When the (112̄0) surface of ZnGeN₂ (zinc germanium nitride) (R3m) (film thickness 9.7 Å) is calculated with rVV10, the electron affinity is 5.34 eV.
We ran PBE+D3(BJ) on a two-dimensional crystal of InSbSeTe₂ (R3m) (1 layer thick) (remark: doubtful) and found that its electron affinity is 5.08 eV.
We ran DFT-r2SCAN on Sc₃Ga₂N₅(100) (C2/m) (film thickness 13.5 Å) and found that its electron affinity is 3.31 eV.
When the (100) surface of Sc3AlN4 (I4/mmm) (11.0 Å film) is calculated with DFT (LDA), the electron affinity is 3.67 eV.